Computed values

## InMgBr$_{2}$Cl in P4/mmm
DFT-r2SCAN results
remark: doubtful: the cell and its end members may not have kept one structure
E$_{mix}$ (ref. MgInCl$_{3}$ and MgInBr$_{3}$, both Pm-3m): -4.103 meV/atom

## In$_{2}$Mg$_{2}$Br$_{5}$Cl in I4/mmm
DFT-HSE06 results
remark: doubtful: it includes the strain energy of another functional's geometry
E$_{mix}$ (ref. MgInCl$_{3}$ and MgInBr$_{3}$, both Pm-3m): 0.589 meV/atom